DFT results

According to ωB97M-V/SMD//B3LYP-D4 with no outer waters, the aqueous conversion of [Ga(C7H5O2)(H2O)5]²⁺ (octahedral, singlet, ligand bound by 1 carboxyl O) to [Ga(C7H5O2)(H2O)4]²⁺ (octahedral, singlet, ligand bound by 2 carboxyl O) (balanced by liquid water; ligand, in any protonation state: benzoate) (remark: not checked against measurements) has a standard ΔG at 25 °C of 15.0 kJ/mol. At the ωB97M-V/SMD//B3LYP-D4 with no outer waters level, the aqueous conversion of [Co(C5H8NO2)(H2O)4]⁺ (octahedral, quartet, ligand bound by 1 amine N and 1 carboxyl O) to [Co(C5H8NO2)(H2O)3]⁺ (trigonal bipyramidal, quartet, ligand bound by 1 amine N and 1 carboxyl O) (balanced by liquid water; ligand, in any protonation state: L-prolinate) (remark: not checked against measurements) shows a standard ΔG at 25 °C of 17.4 kJ/mol. At the r2SCAN-D4/SMD//B3LYP-D4 with no outer waters level, the aqueous conversion of [Cu(C2O4)(H2O)4] (octahedral, doublet, ligand bound by 2 carboxyl O) to [Cu(C2O4)(H2O)2] (square planar, doublet, ligand bound by 2 carboxyl O) (balanced by liquid water; ligand, in any protonation state: oxalate) (remark: not checked against measurements) shows a standard ΔG at 25 °C of 3.8 kJ/mol. At the PBE0-D3(BJ)/SMD//B3LYP-D4 with no outer waters level, the aqueous conversion of [Ru(C5H8NO4)(OH)(H2O)3]⁺ (octahedral, doublet, ligand bound by 1 amine N and 1 carboxyl O, protonated at carboxyl O) to [Ru(C5H7NO4)(H2O)3]⁺ (octahedral, doublet, ligand bound by 1 amine N and 2 carboxyl O) (balanced by liquid water; ligand, in any protonation state: L-glutamate) (remark: not checked against measurements) shows a standard ΔG at 25 °C of -6.6 kJ/mol. According to ωB97M-V/SMD//B3LYP-D4 with no outer waters, the aqueous conversion of [VO2(C2O4)(H2O)]⁻ (distorted trigonal bipyramidal, singlet, ligand bound by 2 carboxyl O) to [VO(C2O4)(OH)2(H2O)]⁻ (octahedral, singlet, ligand bound by 2 carboxyl O) (balanced by liquid water; ligand, in any protonation state: oxalate) (remark: not checked against measurements) has a standard ΔG at 25 °C of 10.8 kJ/mol. At the r2SCAN-D4/SMD//B3LYP-D4 with no outer waters level, the aqueous conversion of [Cu(C2H3N3)(H2O)2]⁺ (distorted T-shaped, singlet, ligand bound by 1 ring N, protonated at ring N) to [Cu(C2H3N3)(H2O)]⁺ (linear, singlet, ligand bound by 1 ring N, protonated at ring N) (balanced by liquid water; ligand, in any protonation state: 1,2,4-triazole) (remark: not checked against measurements) shows a standard ΔG at 25 °C of 2.4 kJ/mol. At the ωB97M-V/SMD//B3LYP-D4 with no outer waters level, the aqueous conversion of [Pb(OH)2(H2O)2] (distorted seesaw, singlet) to [Pb(OH)2] (bent, singlet) (balanced with H2O(l)) (remark: not checked against measurements) shows a standard ΔG at 25 °C of -6.0 kJ/mol. At the LC-ωPBE-D3(BJ)/SMD//B3LYP-D4 with no outer waters level, the aqueous conversion of [Ca(OH)(H2O)6]⁺ (capped trigonal prismatic, singlet) to [Ca(OH)(H2O)4]⁺ (trigonal bipyramidal, singlet) (balanced with H2O(l)) (remark: not checked against measurements) shows a standard ΔG at 25 °C of 7.2 kJ/mol. According to PBE0-D3(BJ)/SMD//B3LYP-D4 with no outer waters, the aqueous conversion of [Zn(C7H5O2)(H2O)5]⁺ (octahedral, singlet, ligand bound by 1 carboxyl O) to [Zn(C7H5O2)(H2O)4]⁺ (octahedral, singlet, ligand bound by 2 carboxyl O) (balanced by liquid water; ligand, in any protonation state: benzoate) (remark: not checked against measurements) has a standard ΔG at 25 °C of 0.2 kJ/mol. According to LC-ωPBE-D3(BJ)/SMD//B3LYP-D4 with no outer waters, the aqueous conversion of [Fe(C2H3O3)(H2O)4]²⁺ (octahedral, sextet, ligand bound by 1 alcohol O and 1 carboxyl O, protonated at carboxyl O) to [Fe(C2H4O3)(OH)(H2O)4]²⁺ (octahedral, sextet, ligand bound by 1 carboxyl O, protonated at alcohol O and carboxyl O) (balanced by liquid water; ligand, in any protonation state: glycolate) (remark: not checked against measurements) has a standard ΔG at 25 °C of 17.1 kJ/mol. According to PBE0-D3(BJ)/SMD//B3LYP-D4 with no outer waters, the aqueous conversion of [Co(OH)2(H2O)4] (octahedral, quartet) to [Co(OH)2(H2O)3] (trigonal bipyramidal, quartet) (balanced by liquid water) (remark: not checked against measurements) has a standard ΔG at 25 °C of -16.9 kJ/mol. According to ωB97M-V/SMD//B3LYP-D4 with no outer waters, the aqueous conversion of [Zn(P2O7)(H2O)4]²⁻ (octahedral, singlet, ligand bound by 2 phosphoryl O) to [Zn(P2O7)(H2O)5]²⁻ (octahedral, singlet, ligand bound by 1 phosphoryl O) (balanced by liquid water; ligand, in any protonation state: pyrophosphate) (remark: not checked against measurements) has a standard ΔG at 25 °C of 28.9 kJ/mol. According to LC-ωPBE-D3(BJ)/SMD//B3LYP-D4 with no outer waters, the aqueous conversion of [Ce(SO4)2(H2O)5] (distorted capped square antiprismatic, singlet, ligand bound by 4 sulfuryl O) to [Ce(SO4)2(H2O)4] (dodecahedral, singlet, ligand bound by 4 sulfuryl O) (balanced by liquid water; ligand, in any protonation state: sulfate) (remark: not checked against measurements) has a standard ΔG at 25 °C of -0.3 kJ/mol. At the ωB97M-V/SMD//B3LYP-D4 with no outer waters level, the aqueous conversion of [Ru(C4H3O6)(H2O)3] (octahedral, doublet, ligand bound by 1 alcohol O and 2 carboxyl O, protonated at alcohol O) to [Ru(C4H3O6)(H2O)4] (octahedral, doublet, ligand bound by 1 alcohol O and 1 carboxyl O, protonated at alcohol O) (balanced by liquid water; ligand, in any protonation state: L-tartrate) (remark: not checked against measurements) shows a standard ΔG at 25 °C of 32.1 kJ/mol. According to r2SCAN-D4/SMD//B3LYP-D4 with no outer waters, the aqueous conversion of [Ce(HO2)3(H2O)4]⁺ (roughly bicapped square antiprismatic, singlet, ligand bound by 3 O and 3 OH, protonated at coordinated O ×3) to [Ce(HO2)3(H2O)2]⁺ (dodecahedral, singlet, ligand bound by 3 O and 3 OH, protonated at coordinated O ×3) (balanced by liquid water; ligand, in any protonation state: peroxide) (remark: not checked against measurements) has a standard ΔG at 25 °C of 18.1 kJ/mol. According to ωB97M-V/SMD//B3LYP-D4 with no outer waters, the aqueous conversion of [MnF(OH)(H2O)4] (octahedral, sextet) to [MnF(OH)(H2O)3] (trigonal bipyramidal, sextet) (balanced with H2O(l)) (remark: not checked against measurements) has a standard ΔG at 25 °C of -5.9 kJ/mol. According to LC-ωPBE-D3(BJ)/SMD//B3LYP-D4 with no outer waters, the aqueous conversion of [Zr(C2O4)(H2O)6]²⁺ (dodecahedral, singlet, ligand bound by 2 carboxyl O) to [Zr(C2O4)(H2O)5]²⁺ (capped trigonal prismatic, singlet, ligand bound by 2 carboxyl O) (balanced by liquid water; ligand, in any protonation state: oxalate) (remark: not checked against measurements) has a standard ΔG at 25 °C of 7.7 kJ/mol. According to ωB97M-V/SMD//B3LYP-D4 with 12 explicit outer waters and a learned potential's vibrations, the aqueous conversion of [CoF6]³⁻ (octahedral, singlet) to [CoF6]³⁻ (octahedral, quintet) (remark: not checked against measurements; unsure by about 10 kJ/mol; a species may have a lower form) has a standard ΔG at 25 °C of 8.0 kJ/mol. At the r2SCAN-D4/SMD//B3LYP-D4 with no outer waters level, the aqueous conversion of [Si(C6H4O2)3]²⁻ (octahedral, singlet, ligand bound by 6 phenolic O) to [Si(C6H4O2)2(C6H5O2)(OH)]²⁻ (octahedral, singlet, ligand bound by 5 phenolic O, protonated at phenolic O) (balanced by liquid water; ligand, in any protonation state: catecholate) (remark: not checked against measurements) shows a standard ΔG at 25 °C of 29.7 kJ/mol. At the ωB97M-V/SMD//B3LYP-D4 with no outer waters level, the aqueous conversion of [In(C4H3O4)(OH)(H2O)4]⁺ (octahedral, singlet, ligand bound by 1 carboxyl O, protonated at carboxyl O) to [In(C4H3O4)(OH)(H2O)5]⁺ (pentagonal bipyramidal, singlet, ligand bound by 1 carboxyl O, protonated at carboxyl O) (balanced by liquid water; ligand, in any protonation state: maleate) (remark: not checked against measurements) shows a standard ΔG at 25 °C of 14.0 kJ/mol. At the PBE0-D3(BJ)/SMD//B3LYP-D4 with no outer waters level, the aqueous conversion of [Mn(C2H7NO)(H2O)4]²⁺ (octahedral, sextet, ligand bound by 1 alcohol OH and 1 amine N, protonated at coordinated alcohol O) to [Mn(C2H7NO)(H2O)3]²⁺ (trigonal bipyramidal, sextet, ligand bound by 1 alcohol OH and 1 amine N, protonated at coordinated alcohol O) (balanced by liquid water; ligand, in any protonation state: ethanolamine) (remark: not checked against measurements) shows a standard ΔG at 25 °C of 11.6 kJ/mol. At the PBE0-D3(BJ)/SMD//B3LYP-D4 with no outer waters level, the aqueous conversion of [Cu(C2O4)(OH)(H2O)2]⁻ (square pyramidal, doublet, ligand bound by 2 carboxyl O) to [Cu(C2O4)(OH)(H2O)]⁻ (square planar, doublet, ligand bound by 2 carboxyl O) (balanced by liquid water; ligand, in any protonation state: oxalate) (remark: not checked against measurements) shows a standard ΔG at 25 °C of -9.0 kJ/mol. At the LC-ωPBE-D3(BJ)/SMD//B3LYP-D4 with no outer waters level, the aqueous conversion of [Si(C2H3O2)2(OH)2] (tetrahedral, singlet, ligand bound by 2 carboxyl O) to [Si(C2H3O2)2(OH)2(H2O)] (trigonal bipyramidal, singlet, ligand bound by 2 carboxyl O) (balanced by liquid water; ligand, in any protonation state: acetate) (remark: not checked against measurements) shows a standard ΔG at 25 °C of 18.3 kJ/mol. At the ωB97M-V/SMD//B3LYP-D4 with no outer waters level, the aqueous conversion of [Te(C6H5O7)(OH)4]⁻ (octahedral, singlet, ligand bound by 1 alcohol O and 1 carboxyl O, protonated at carboxyl O) to [TeO(C6H5O7)(OH)2]⁻ (octahedral, singlet, ligand bound by 1 alcohol O and 2 carboxyl O, protonated at carboxyl O) (balanced by liquid water; ligand, in any protonation state: citrate) (remark: not checked against measurements) shows a standard ΔG at 25 °C of -11.1 kJ/mol. According to r2SCAN-D4/SMD//B3LYP-D4 with no outer waters, the aqueous conversion of [Cu(CH4N2S)(H2O)3]⁺ (distorted tetrahedral, singlet, ligand bound by 1 S) to [Cu(CH4N2S)(H2O)2]⁺ (T-shaped, singlet, ligand bound by 1 S) (balanced by liquid water; ligand, in any protonation state: thiourea) (remark: not checked against measurements) has a standard ΔG at 25 °C of -3.4 kJ/mol. At the r2SCAN-D4/SMD//B3LYP-D4 with no outer waters level, the aqueous conversion of [Zn(HS)(H2O)4]⁺ (distorted trigonal bipyramidal, singlet) to [Zn(HS)(H2O)3]⁺ (tetrahedral, singlet) (balanced by liquid water; ligand, in any protonation state: sulfide) (remark: not checked against measurements) shows a standard ΔG at 25 °C of 2.9 kJ/mol. According to PBE0-D3(BJ)/SMD//B3LYP-D4 with no outer waters, the aqueous conversion of [HfF4(H2O)2] (octahedral, singlet) to [HfF4(H2O)4] (dodecahedral, singlet) (balanced with H2O(l)) (remark: not checked against measurements) has a standard ΔG at 25 °C of 40.1 kJ/mol. According to ωB97M-V/SMD//B3LYP-D4 with no outer waters, the aqueous conversion of [Sn(H2PO4)(H2O)4]⁺ (roughly square pyramidal, singlet, ligand bound by 1 phosphoryl O, protonated at phosphoryl O ×2) to [Sn(H2PO4)(H2O)2]⁺ (trigonal pyramidal, singlet, ligand bound by 1 phosphoryl O, protonated at phosphoryl O ×2) (balanced by liquid water; ligand, in any protonation state: phosphate) (remark: not checked against measurements) has a standard ΔG at 25 °C of 9.8 kJ/mol. At the PBE0-D3(BJ)/SMD//B3LYP-D4 with no outer waters level, the aqueous conversion of [Hf(NCS)(OH)3(H2O)2] (distorted octahedral, singlet, ligand bound by 1 N) to [Hf(NCS)(OH)3(H2O)3] (pentagonal bipyramidal, singlet, ligand bound by 1 N) (balanced by liquid water; ligand, in any protonation state: thiocyanate) (remark: not checked against measurements) shows a standard ΔG at 25 °C of 35.5 kJ/mol. At the LC-ωPBE-D3(BJ)/SMD//B3LYP-D4 with no outer waters level, the aqueous conversion of [LaF3(H2O)5] (distorted dodecahedral, singlet) to [LaF3(H2O)3] (octahedral, singlet) (balanced with H2O(l)) (remark: not checked against measurements) shows a standard ΔG at 25 °C of -24.4 kJ/mol. According to PBE0-D3(BJ)/SMD//B3LYP-D4 with no outer waters, the aqueous conversion of [Hf(NH2O)(OH)(H2O)5]²⁺ (distorted dodecahedral, singlet, ligand bound by 1 O on N and 1 amine N) to [Hf(NH2OH)(OH)2(H2O)3]²⁺ (octahedral, singlet, ligand bound by 1 O on N, protonated at amine N) (balanced by liquid water; ligand, in any protonation state: hydroxylamine) (remark: not checked against measurements) has a standard ΔG at 25 °C of -10.0 kJ/mol. At the ωB97M-V/SMD//B3LYP-D4 with no outer waters level, the aqueous conversion of [NbO(H3SiO4)(OH)3(H2O)]⁻ (distorted octahedral, singlet, ligand bound by 1 O, protonated at O ×3) to [NbO(H2SiO4)(OH)2(H2O)]⁻ (octahedral, singlet, ligand bound by 2 O, protonated at O ×2) (balanced by liquid water; ligand, in any protonation state: silicate) (remark: not checked against measurements) shows a standard ΔG at 25 °C of 12.2 kJ/mol.